[PBE0-D3(BJ)/SMD//B3LYP-D4] the aqueous cleavage of the Si-N bond of SiF3-N(CH3)2 (a cluster model of SiCN) by H3PO4, 3 further explicit waters, etchant at 1 mol/L, an alternative to the lowest path found, associative path (remark: this method missed its lab check; ωB97M-V's Si-N barriers are far below those from measured etch rates): ΔG‡ at 25 °C (maximum rise in G from the reactants or any prior minimum) = 71.4 kJ/mol
[ωB97M-V/C-PCM//B3LYP-D4] reaction of HF₂⁻ with the SiGe oxide model cluster Ge(OH)₃-OSiH₃ in water that breaks the Ge–O bond, no further explicit waters, etchant at 1 mol/L, associative path (remark: this method missed its lab check; with so few waters the barrier may be far off): ΔG‡ at 25 °C (maximum rise in G from the reactants or any prior minimum) = 30.0 kJ/mol, log10 of the per-bond transition state theory rate in s⁻¹ at 25 °C in 1 M etchant = 7.5
[ωB97M-V/SMD//B3LYP-D4] SiF₃-Si(SiH₃)₂GeH₃/F⁻ etch reaction (SiGe cluster model, Si-Si bond breaking, aqueous), 3 further explicit waters, etchant at 1 mol/L, associative path (remark: this method missed its lab check; the vibrations don't confirm a saddle): ΔG‡ at 25 °C (maximum rise in G from the reactants or any prior minimum) = 41.2 kJ/mol, log10 of the per-bond transition state theory rate in s⁻¹ at 25 °C in 1 M etchant = 5.6
[LC-ωPBE-D3(BJ)/SMD//B3LYP-D4] hydrolysis of the Si–O bond in the SiO₂ cluster model Si(OSiH₃)F₂-OSiH₃ by H2O in aqueous solution, no further explicit waters, etchant at 1 mol/L, direct path with no adduct (remark: this method missed its lab check): ΔG‡ at 25 °C (maximum rise in G from the reactants or any prior minimum) = 124.4 kJ/mol, common logarithm of the transition-state theory (TST) rate per bond per second in pure water at 25 °C = -9.0
[ωB97M-V/SMD//B3LYP-D4] aqueous scission of the gallium–nitrogen bond in Ga(OH)₂(H₂O)-NHGa(OH)₂(H₂O) (a molecular model for GaN) by HF in the presence of H₃O⁺, 3 further explicit waters, etchant at 1 mol/L, its parts already together, a path on which the metal first binds the new group (remark: this method missed its lab check; rough, as its top isn't a saddle; the metal has fewer neighbors than in many solids, so may react far more easily than its film; the metal may hold too few waters; ωB97M-V's barriers on metals are below measured ones; forms with a further bridge, which can be much lower, were left out): ΔG‡ at 25 °C (maximum rise in G from the reactants or any prior minimum) = 68.2 kJ/mol, log₁₀(k_TST/s⁻¹) per bond (25 °C, [preassociated etchant] = 1 M) = 0.8
[r2SCAN-D4/SMD//B3LYP-D4] breaking of the Ti-O bond in a cluster model of TiO₂, Ti(OH)₃-OTi(OH)₃, on reaction with F⁻ in the aqueous phase, 4 further explicit waters, etchant at 1 mol/L, a path on which the metal first binds the new group (remark: this method missed its lab check; the metal has fewer neighbors than in many solids, so may react far more easily than its film; the metal may hold too few waters; ωB97M-V's barriers on metals are below measured ones; forms with a further bridge, which can be much lower, were left out): ΔG‡ at 25 °C (maximum rise in G from the reactants or any prior minimum) = 39.6 kJ/mol, log10 of the per-bond transition state theory rate in s⁻¹ at 25 °C in 1 M etchant = 5.8
[ωB97M-V/SMD//B3LYP-D4] the aqueous cleavage of the B-F bond of [BF3-F]⁻ by water (helped by HF), 3 further explicit waters, etchant at 1 mol/L, an alternative to the lowest path found, dissociative path (remark: this method missed its lab check; rough, as a constrained structure stands in for a saddle): ΔG‡ at 25 °C (maximum rise in G from the reactants or any prior minimum) = 150.1 kJ/mol
[r2SCAN-D4/SMD//B3LYP-D4] aqueous Al(OH)₂(H₂O)-PH₂ + H₃PO₄ reaction (Al–P cleavage, AlP cluster model), 3 further explicit waters, etchant at 1 mol/L, a path on which the metal first binds the new group (remark: this method missed its lab check; the metal has fewer neighbors than in many solids, so may react far more easily than its film; the metal may hold too few waters; ωB97M-V's barriers on metals are below measured ones): ΔG‡ at 25 °C (maximum rise in G from the reactants or any prior minimum) = 20.4 kJ/mol, log10 of the per-bond transition state theory rate in s⁻¹ at 25 °C in 1 M etchant = 9.2
[DLPNO-CCSD(T)/CBS//B3LYP-D4 plus ωB97M-V/SMD solvation] the aqueous cleavage of the Si-Si bond of Si(SiH3)F2-SiH3 (a cluster model of silicon) by OH⁻, 4 further explicit waters, etchant at 1 mol/L, an alternative to the lowest path found, associative path (remark: this method missed its lab check): ΔG‡ at 25 °C (maximum rise in G from the reactants or any prior minimum) = 42.8 kJ/mol
[r2SCAN-D4/SMD//B3LYP-D4] the aqueous cleavage of the In-O bond of In(OH)2(H2O)-OGa(OH)2(H2O) (a cluster model of an oxide of In, Ga, Zn or Sn, such as IGZO or ITO) by HCl, 3 further explicit waters, etchant at 1 mol/L, its parts already together, a path on which the metal first binds the new group (remark: this method missed its lab check; the metal has fewer neighbors than in many solids, so may react far more easily than its film; the metal may hold too few waters; ωB97M-V's barriers on metals are below measured ones; forms with a further bridge, which can be much lower, were left out): ΔG‡ at 25 °C (maximum rise in G from the reactants or any prior minimum) = 32.6 kJ/mol, log₁₀(k_TST/s⁻¹) per bond (25 °C, [preassociated etchant] = 1 M) = 7.1
[ωB97M-V/SMD//B3LYP-D4] the aqueous cleavage of the Hf-N bond of HfF3-NH2 (a cluster model of the oxidised surface of a nitride of Hf) by water, 3 further explicit waters, in pure water, hydrolysis (remark: this method missed its lab check; the metal has fewer neighbors than in many solids, so may react far more easily than its film; the metal may hold too few waters; ωB97M-V's barriers on metals are below measured ones): ΔG‡ at 25 °C (maximum rise in G from the reactants or any prior minimum) = 42.2 kJ/mol, common logarithm of the transition-state theory (TST) rate per bond per second in pure water at 25 °C = 5.4
[LC-ωPBE-D3(BJ)/SMD//B3LYP-D4] the aqueous oxidation of the Si-Si bond of SiH(OH)-SiH2 in the ring SiH(OH)(SiH2)5 (a cluster model of amorphous silicon) by H2O2, 3 further explicit waters, etchant at 1 mol/L, multistep oxidation (remark: this method missed its lab check): ΔG‡ at 25 °C (maximum rise in G from the reactants or any prior minimum) = 106.1 kJ/mol, log10 of the per-bond transition state theory rate in s⁻¹ at 25 °C in 1 M etchant = -5.8
[PBE0-D3(BJ)/SMD//B3LYP-D4] Si–N bond-breaking reaction of Si(NH₂)(OH)₂-NHSiH₃ (a cluster representing silicon nitride) with F⁻ and NH₄⁺ in water, 3 further explicit waters, etchant at 1 mol/L, its parts already together, an alternative to the lowest path found, associative path (remark: this method missed its lab check; ωB97M-V's Si-N barriers are far below those from measured etch rates): ΔG‡ at 25 °C (maximum rise in G from the reactants or any prior minimum) = 65.4 kJ/mol
[r2SCAN-D4/SMD//B3LYP-D4] hydrolytic cleavage by H₃O⁺(aq) of the Si–O bond in SiH₃-OH, 3 further explicit waters, etchant at 1 mol/L, associative path (remark: this method missed its lab check; probably too high, as the hydronium must stay beside the bond): ΔG‡ at 25 °C (maximum rise in G from the reactants or any prior minimum) = 47.8 kJ/mol, log10 of the per-bond transition state theory rate in s⁻¹ at 25 °C in 1 M etchant = 4.4
[r2SCAN-D4/SMD//B3LYP-D4] aqueous cleavage of the Si-O bond of Si(OH)3-OPO(OH)2 (a cluster model of phosphosilicate glass) by OH⁻ with N(CH3)4⁺, 3 further explicit waters, etchant at 1 mol/L, its parts already together, associative path (remark: this method missed its lab check): ΔG‡ at 25 °C (maximum rise in G from the reactants or any prior minimum) = 52.1 kJ/mol, log₁₀(k_TST/s⁻¹) per bond (25 °C, [preassociated etchant] = 1 M) = 3.7
[LC-ωPBE-D3(BJ)/SMD//B3LYP-D4] aqueous SiF₃-OSi(OH)₃ + HF reaction (Si–O cleavage, SiO₂ cluster model), 1 further explicit water, etchant at 1 mol/L, an alternative to the lowest path found, associative path (remark: this method missed its lab check; a structure keeps a stray imaginary mode): ΔG‡ at 25 °C (maximum rise in G from the reactants or any prior minimum) = 51.3 kJ/mol